First-principles data

1. B-Ta₂O₅ (space group C2/c), Ga substitutional on Ta: r²SCAN with HSE06 band edges (remark: such peaks were too low in GaN) peak emission energy E_em for electron capture at charge -1 (if radiative) 2.03 eV
2. monoclinic HfO2 (space group P21/c), Cr on Hf's site: r²SCAN with HSE06 band edges (remark: such peaks were too low in GaN; this method missed its lab check on levels) peak emission energy E_em for electron capture at charge 0 (if radiative) 2.82 eV
3. cubic BN, H substitutional on N: r²SCAN with HSE06 band edges (remark: such peaks were too low in GaN) free-to-bound emission peak (radiative hole capture, initial q = +1) 2.17 eV
4. quartz (SiO₂) (space group P3₂21), As substitutional on O: r²SCAN with HSE06 band edges (remark: such peaks were too low in GaN; this method missed its lab check on levels) free-to-bound emission peak (radiative hole capture, initial q = -1) 4.26 eV